Calculated properties

With r2SCAN meta-GGA, we obtain for tetragonal YPd$_5$Sn (P4/mmm) an unscreened Drude plasma frequency ħω_p of 4.01 eV, a smallest principal Drude plasma energy ħω_p of 3.78 eV, an onset of interband transitions of 0.31 eV, a negative of the ratio of the real to the imaginary part of the permittivity at 633 nm of 0.01, a solar absorptivity of the opaque material of 45 % and a VLT (10 nm film) of 19 %.
With r2SCAN meta-GGA, we obtain for orthorhombic ScNiIr (Imma) an unscreened Drude plasma frequency ħω_p of 3.97 eV, a smallest principal Drude plasma energy ħω_p of 3.85 eV, a negative of the ratio of the real to the imaginary part of the permittivity at 633 nm of 0.22, a solar absorptivity of the opaque material of 35 %, a VLT (10 nm film) of 16 % and a bandwidth of hyperbolic dispersion of 0.00 eV.
Calculations on rhombohedral La$_6$CoRh (R-3) with r2SCAN meta-GGA yield an unscreened Drude plasma frequency ħω_p of 2.49 eV, an energy of the lowest-lying plasmon of 9.85 eV, a negative of the ratio of the real to the imaginary part of the permittivity at 633 nm of 0.31, a solar absorptivity of the opaque material of 39 %, a VLT (10 nm film) of 25 % and a bandwidth of hyperbolic dispersion of 0.00 eV.
Calculations on orthorhombic Pd$_3$Ag$_2$Zn (Cmmm) with r2SCAN meta-GGA yield an unscreened Drude plasma frequency ħω_p of 5.77 eV, a smallest principal Drude plasma energy ħω_p of 5.51 eV, a negative of the ratio of the real to the imaginary part of the permittivity at 633 nm of 0.39, a solar absorptivity of the opaque material of 36 %, a VLT (10 nm film) of 27 % and a bandwidth of hyperbolic dispersion of 0.00 eV.
Calculations on orthorhombic ZrIn$_2$ (Cmmm) with r2SCAN meta-GGA yield an unscreened Drude plasma frequency ħω_p of 3.78 eV, a smallest principal Drude plasma energy ħω_p of 3.04 eV, an energy of the lowest-lying plasmon of 13.54 eV, a solar absorptivity of the opaque material of 44 %, a VLT (10 nm film) of 19 % and a bandwidth of hyperbolic dispersion of 0.00 eV.
Calculations on tetragonal Y$_2$MgAu$_4$In (P4/mmm) with r2SCAN meta-GGA yield an unscreened Drude plasma frequency ħω_p of 5.88 eV, a smallest principal Drude plasma energy ħω_p of 5.78 eV, an energy of the lowest-lying plasmon of 11.75 eV, a negative of the ratio of the real to the imaginary part of the permittivity at 633 nm of 1.2, a solar absorptivity of the opaque material of 29 % and a VLT (10 nm film) of 42 %.
With r2SCAN meta-GGA, we obtain for tetragonal YGe (I4$_1$/amd) an unscreened Drude plasma frequency ħω_p of 2.85 eV, a smallest principal Drude plasma energy ħω_p of 2.32 eV, an energy of the lowest-lying plasmon of 15.19 eV, a solar absorptivity of the opaque material of 51 %, a VLT (10 nm film) of 27 % and a bandwidth of hyperbolic dispersion of 0.00 eV.
With r2SCAN meta-GGA, we obtain for hexagonal Hf$_5$ZnBi$_3$ (P6$_3$/mcm) an unscreened Drude plasma frequency ħω_p of 2.66 eV, a smallest principal Drude plasma energy ħω_p of 2.43 eV, an energy of the lowest-lying plasmon of 17.73 eV, a negative of the ratio of the real to the imaginary part of the permittivity at 633 nm of 0.03, a solar absorptivity of the opaque material of 43 % and a VLT (10 nm film) of 24 %.
With r2SCAN meta-GGA, we obtain for orthorhombic La$_7$Co$_2$Ga$_2$ (Cmmm) an unscreened Drude plasma frequency ħω_p of 2.75 eV, a smallest principal Drude plasma energy ħω_p of 2.48 eV, an energy of the lowest-lying plasmon of 10.78 eV, a negative of the ratio of the real to the imaginary part of the permittivity at 633 nm of 0.08, a solar absorptivity of the opaque material of 41 % and a VLT (10 nm film) of 22 %.
Calculations on tetragonal Ag$_4$InGa$_4$ (P4$_2$/nmc) with r2SCAN meta-GGA yield an unscreened Drude plasma frequency ħω_p of 5.79 eV, a smallest principal Drude plasma energy ħω_p of 4.81 eV, an energy of the lowest-lying plasmon of 11.08 eV, a negative of the ratio of the real to the imaginary part of the permittivity at 633 nm of 0.79, a solar absorptivity of the opaque material of 24 % and a VLT (10 nm film) of 16 %.
Calculations on tetragonal ScRh$_2$B$_2$ (I4/mmm) with r2SCAN meta-GGA yield an unscreened Drude plasma frequency ħω_p of 5.46 eV, a smallest principal Drude plasma energy ħω_p of 4.76 eV, an energy of the lowest-lying plasmon of 8.90 eV, a solar absorptivity of the opaque material of 41 %, a VLT (10 nm film) of 22 % and a bandwidth of hyperbolic dispersion of 0.00 eV.
With r2SCAN meta-GGA, we obtain for tetragonal V$_2$CoIr$_2$CuAl$_2$ (P-4m2) an unscreened Drude plasma frequency ħω_p of 1.99 eV, a smallest principal Drude plasma energy ħω_p of 1.82 eV, an energy of the lowest-lying plasmon of 19.36 eV, a solar absorptivity of the opaque material of 47 %, a VLT (10 nm film) of 23 % and a bandwidth of hyperbolic dispersion of 0.00 eV.